With DFT (PBE), we obtain for the ordered InP$_{0.5}$As$_{0.5}$(11-20) surface (R3m, rhombohedral) (6.4 Å film) an electron affinity of 4.42 eV.
With MACE-MPA-0 (machine-learned potential), we obtain for AlAs$_3$BIn (P3m1, trigonal) a shear modulus (Hill average) of 25.67 GPa, a Young's modulus (Hill average) of 68.53 GPa, an elastic constant C11 of 104.7 GPa, an elastic constant C12 of 53.37 GPa, an elastic constant C13 of 44.77 GPa and an elastic constant C33 of 128.5 GPa.
Calculations on Ba$_2$O$_{12}$PbSrTi$_4$ (Cm, monoclinic) with PBEsol+U (remark: doubtful) yield a hole mass (harmonic mean over directions) of 1.219 m_e and an energy of mixing from BaSrTi2O6 and BaPbTi2O6 in the Cm structure of -0.070 meV/atom.
Calculations on the ordered AlAs$_{0.5}$Sb$_{0.5}$(11-20) surface (R3m, rhombohedral) (8.5 Å film) with DFT (PBE) yield a surface energy of 0.55 J/m2.
Calculations on Pt4AlTlP3I3 (P3m1) with DFT (PBE) yield a density of states within about 0.4 eV of the Fermi level of 0.431 states/eV per atom.
With HSE06@PBE, we obtain for C$_7$Si (P-42m, tetragonal) (under -1% of biaxial strain in the (001) plane) a theoretical widest gap near the Fermi level of 3.637 eV and a theoretical gap between filled and empty levels of 3.637 eV.
With DFT (PBE), we obtain for a freestanding sheet of PtS$_2$ an electron affinity of 4.59 eV.
With DFT (PBE), we obtain for the ordered In$_{0.25}$Ga$_{0.25}$Al$_{0.5}$N(010) surface (Cm, monoclinic) (6.5 Å film) a theoretical smallest direct gap of 1.552 eV.
Calculations on substitutional Sc on the Zr site (site 1 of 2) in ordered Hf$_{0.6}$Zr$_{0.4}$STe (P3m1, trigonal) (16.7% Sc) with PBE+D3(BJ) yield a density of states within about 0.4 eV of the Fermi level of 0.249 states/eV per atom.
With PBEsol+D3(BJ), we obtain for substitutional Ge on the Al site (site 1 of 2) in beta-AlF$_3$ (1 in 6) a net spin moment of the cell of 1 μB and a largest spin moment on one atom of 0.394 μB.
Calculations on substitutional Mg on the Bi site in Al$_2$BiLaO$_6$ (R32, rhombohedral) (1 in 4) with MACE-MPA-0 (machine-learned potential) yield a substitution energy of -2.55 eV.
With HSE06@PBE, we obtain for a slab cut parallel to the (11-20) plane of Cd$_2$ClP (about 9 Å thick (on the ordered crystal's own axes), with Bi for the outermost P) a theoretical band gap of 1.35 eV.
With SevenNet-0 (machine-learned potential), we obtain for a neutral Al antisite on the Ga site in ordered Ga$_{0.4}$Al$_{0.6}$Sb (Imm2, orthorhombic) (30-atom cell, from the pure elements) a formation energy of -0.10 eV.
With DFT (PBE), we obtain for a slab cut parallel to the (111) plane of NiTi$_2$ (about 10 Å thick, with W for the outermost Ti) a mean distance to the nearest neighbour of 2.453 Å, a height between the outermost atoms of 7.408 Å and a distance from a replaced site to the nearest atom of the rest of the film of 2.386 Å.
In the lab, NNb (phase not stated) shows a formation enthalpy of -235.1 kJ/mol (298 K). Calculations on WC-type NNb with PET-OMat-S (machine-learned potential) yield a formation energy of -1.15 eV/atom.
Calculations on ordered Mg$_{0.25}$Zn$_{0.75}$Se (P-43m, cubic) with WC yield an electron effective mass of 0.11 m_e.